formula & space group & system & method & max. Γ phonon freq. (computed cell) [cm^-1] \\
\hline
ScInO3 & P3m1 & 1 + 1 superlattice & MACE-MPA-0 (machine-learned potential) & 542.6 \\
Pb$_{4}$C$_{2}$SnGe & P3m1 & superlattice with 1/1 periodicity & SevenNet-0 (machine-learned potential) & 431.4 \\
ordered Cd$_{0.25}$Zn$_{0.75}$Se$_{0.25}$S$_{0.25}$Te$_{0.5}$ & P3m1 & 1 + 1 superlattice & DFT (LDA) & 296.6 \\
ordered Mg$_{0.5}$Zn$_{0.5}$S$_{0.25}$Se$_{0.25}$Te$_{0.5}$ & P4mm & 1 + 1 superlattice & MACE-MPA-0 (machine-learned potential) & 282.3 \\
MoWS3Se & P3m1 & 1 + 1 superlattice & PBE+D3(BJ) & 461.3 \\
NaAgAuAs & Amm2 & superlattice with 1/1 periodicity & PET-OMAD-S (machine-learned potential) & 275.6 \\
lanthanum yttrium oxide & P3m1 & superlattice with 1/1 periodicity & DFT-PBE & 478.7 \\